Zr3Se2SH3Cl3 (space group Cm) / LDA (remark: doubtful: it includes the strain energy of another functional's geometry) / ZrSHCl–ZrSeHCl mixing energy (R3m endmembers as reference) 0.344 meV atom⁻¹